DFT results

* rock-salt zirconium monocarbide (space group Fm-3m), +1.5% uniaxial strain parallel to [001]: PET-MAD-S 1.6 (machine-learned potential) energy relative to the unstrained cell 3.814 meV/atom, uniaxial stress, positive in tension 5.994 GPa
* rhombohedral indium gallium zinc oxide (InGaZnO4) (space group R3m), +2% biaxial strain parallel to (0001): PET-MAD-S 1.6 (machine-learned potential) energy relative to the unstrained cell 7.493 meV/atom, mean in-plane stress, positive in tension 4.991 GPa
* monoclinic Al3B5As8 (space group Cm), (010)-plane biaxial strain: +2%, cell clamped out of plane: PET-MAD-S 1.6 (machine-learned potential) energy relative to the unstrained cell 9.612 meV/atom, mean in-plane stress, positive in tension 4.185 GPa
* rock-salt indium(III) nitride (space group Fm-3m), +0.75% biaxial strain parallel to (001): DFT-PBEsol energy relative to the unstrained cell 1.177 meV/atom, mean in-plane stress, positive in tension 2.139 GPa
* trigonal NiCo2Si6 (space group P-3m1), -1.5% biaxial strain parallel to (0001): PET-OMAD-S (machine-learned potential) energy relative to the unstrained cell 5.902 meV/atom, mean in-plane stress, positive in tension -4.950 GPa
* trigonal SnSi2C3 (space group P3m1), -3% biaxial strain parallel to (0001): revTPSS energy relative to the unstrained cell 31.52 meV/atom, mean in-plane stress, positive in tension -14.13 GPa
* monoclinic Y2GeSiO7 (space group Cm), +2% uniaxial deformation along [001], cell otherwise fixed: DFT-PBEsol energy relative to the unstrained cell 2.673 meV/atom, uniaxial stress, positive in tension 3.561 GPa
* InGa2AlO6 (space group R3), +1% biaxial strain in the (0001) plane, other dimensions held: DFT-PBE energy relative to the unstrained cell 2.849 meV/atom, mean in-plane stress, positive in tension 4.668 GPa
* BiAgCl4, two-dimensional structure, +4% uniaxial strain along the shortest lattice vector, other dimensions fixed: PET-OMat-S (machine-learned potential) energy relative to the unstrained cell 6.335 meV/atom, uniaxial stress, positive in tension 0.977 N/m
* TiCoGa5 (space group P4/mmm), +1% uniaxial strain along [001]: PET-OMAD-S (machine-learned potential) energy relative to the unstrained cell 0.477 meV/atom, uniaxial stress, positive in tension 0.998 GPa
* monoclinic SiGeN2O (space group Cc), +2% uniaxial deformation along [100], cell otherwise fixed: DFT-PBE energy relative to the unstrained cell 3.493 meV/atom, uniaxial stress, positive in tension 4.501 GPa
* SiO2 (space group P6222), +2% biaxial strain in the (10-10) plane: MACE-MPA-0 (machine-learned potential) energy relative to the unstrained cell 7.476 meV/atom, mean in-plane stress, positive in tension 4.265 GPa
* monoclinic AlGa4AsPSb3 (space group Cm), +1.5% uniaxial strain parallel to [001]: PET-MAD-S 1.6+D3(BJ) (machine-learned potential) energy relative to the unstrained cell 1.898 meV/atom, uniaxial stress, positive in tension 1.619 GPa
* hexagonal-diamond germanium (space group P63/mmc), -0.75% biaxial strain parallel to (0001): DFT-PBE energy relative to the unstrained cell 1.236 meV/atom, mean in-plane stress, positive in tension -1.156 GPa
* orthorhombic Al12Mo2NbTa (space group Pmmm), -1.5% biaxial strain parallel to (001): PET-OMat-S (machine-learned potential) energy relative to the unstrained cell 6.260 meV/atom, mean in-plane stress, positive in tension -4.467 GPa
* orthorhombic MoW4V3Zr2 (space group Cmm2), +2% uniaxial strain parallel to [010]: MACE-MPA-0 (machine-learned potential) energy relative to the unstrained cell 4.508 meV/atom, uniaxial stress, positive in tension 4.491 GPa